Calculated properties

At the DFT (PBEsol) level, KNaTl2I4 (space group P2/m) (+1.5% uniaxial strain along [100]) (remark: without LO-TO splitting) shows a highest zone-center phonon frequency of 126 cm⁻¹.